Calculated properties

a-InGaZnO (In:Ga:Zn = 3:1:1), Ga atom (bonded to 5 O; to 6 O without the defect; 2.26 Å from the defect) at an O vacancy (charge 0; the missing O was bonded to 1 In and 2 Ga; nearest metals In at 1.4 Å, Ga at 1.8 Å, Ga at 2.3 Å, In at 3.5 Å and In at 3.5 Å) by HSE06 on r2SCAN geometries (remark: such values missed their lab check; a learned potential made the glass; it may ionize in a larger cell) -> ⁷¹Ga quadrupolar coupling constant C_Q 19.7 MHz
gallium zinc oxide (amorphous, 5 Ga per 1 Zn), O atom (bonded to 3 Ga at 1.83 to 2.02 Å), undefected host, quenched structure no. 5 by HSE06 on r2SCAN geometries (remark: such values missed their lab check; a learned potential made the glass) -> electric quadrupole coupling constant C_Q of the O-17 nucleus 5.95 MHz
monoclinic HfO2, carbon-calcium pair (C_O–Ca_Hf), charge 0, spin 1, on the O site with 3 Hf at a mean 2.08 Å, about C1 symmetry, nucleus: O with 3 Hf at 2.13 to 2.19 Å and 1 Ca at 2.36 Å, 2.79 Å from the atom with the most spin by HSE -> integrated p spin density inside the atomic PAW sphere 0.019 electrons
cubic RuTi [Pm-3m, cubic], vacancy-assisted manganese migration, substitutional on the Ti site, paired with V_Ti by r²SCAN (remark: this method missed its lab check; may not be converged with the cell's size; an upper bound; a lower path may be missing) -> activation energy of diffusion at a fixed vacancy concentration 2.85 eV
Ru(0001) + 1/4 ML O (hcp hollows, 2×2), band of the rock of CH3 bonded to N (mixed with the antisymmetric deformation of CH3 bonded to N; the higher in wavenumber of 2 such; 4 modes per cell) at the reacting site after the step Ti(NMe2)4 → Ti(NMe2)3* + NMe2*, 1.0 nm² supercell by rev-vdW-DF2 (remark: such values missed their lab check in r2SCAN+rVV10; the product may have lower forms) -> harmonic vibrational frequency (intensity-weighted average) 1216 cm^-1
aqueous equilibrium [Ce(H2O)9]⁴⁺ + Br⁻ ⇌ [CeBr(H2O)8]³⁺ + H2O by ωB97M-V/C-PCM//B3LYP-D4 with no outer waters (remark: the same calculation in ωB97M-V/SMD missed its lab check) -> log K for binding at 25 °C 13.7
gas-phase ion-pair formation e⁻ + Cu(OH)(iPr-amd) → Cu(iPr-amd)⁺ + OH⁻ + e⁻, iPr-amd: N,N'-diisopropylacetamidinato by r2SCAN-D4//ωB97X-D3(BJ) (remark: not checked against measurements) -> thermochemical threshold at 0 K 8.47 eV
abstraction MoO2Cl2(g) + GeH3(g) → MoO2Cl(g) + GeH3Cl(g) by transition-state theory with Eckart tunneling on CCSD(T)//ωB97X-D3(BJ) (remark: not checked against measurements; part of the path wasn't followed, so the barrier may be higher; overstated, as the saddle lies below the reactants; its basis overbinds saddles with such heavy atoms, so the barrier is probably too low) -> log10 of the high-pressure-limit rate constant (cm³ molecule⁻¹ s⁻¹) at 100 °C -13.0, log10 of the high-pressure-limit rate constant (cm³ molecule⁻¹ s⁻¹) at 200 °C -13.2, log10 of the high-pressure-limit rate constant (cm³ molecule⁻¹ s⁻¹) at 300 °C -13.3, log10 of the high-pressure-limit rate constant (cm³ molecule⁻¹ s⁻¹) at 400 °C -13.3
gas-phase protolysis NiCp2 + CH3C(O)OH → Ni(CH3C(O)O)Cp + CpH by PBE0-D3(BJ)//ωB97X-D3(BJ) (remark: the same calculation in ωB97M-V missed its lab check on activation energies) -> TS enthalpy relative to isolated reactants (triplet surface, T = 298 K) 57.2 kJ/mol
CoCp2 adsorbed on fluorinated rutile TiO2(110), with 5.2 terminal F and 5.2 bridging F per nm², coverage 0.87 per nm², intact by RPBE-D3//r2SCAN+rVV10 (remark: not checked against measurements; a self-trapped state could be lower; the gap nearly closes, so it's sensitive to the cell and method; depends on the slab's thickness; the surface is metastable, as it has a lower form) -> adsorption energy E_ads (negative = exothermic) -2.75 eV
cubic W [Im-3m, cubic], indium impurity atom on the (110) facet, referenced to substitutional In on a mid-terrace W site in the topmost layer, unreconstructed stepped (5 4 -1) with 11.6 Å terraces and step edges parallel to [1-11], one In every 8.2 Å along the step direction by r2SCAN+rVV10 on rescaled PBEsol geometries (remark: not checked against measurements) -> substitutional site energy at a step-edge W position -0.28 eV, site energy E_site of an impurity substituting for an outermost-layer W atom at the bottom of the step 1.55 eV, E_site (solute adatom attached to the step, μ_W = E_bulk per atom) -0.36 eV, relative energy of the adatom-on-terrace configuration (additional W atom taken at the bulk energy per atom) 0.42 eV
La substituting for Hf in a TiN(001)/monoclinic HfO2(010)/TiN(001) stack carrying 7.5 extra O atoms per nm², interface 2, m-HfO2 side, 10.8 Å from the electrode's surface plane, site bonded to 7 O, 9.4×10¹³ /cm² by LAK (remark: one site in one model) -> stable charge state for EF at the electrode Fermi level -1 e, number of electrons the electrode gains from the defect, from Bader analysis -0.32, net Bader charge of the La atom 2.17 e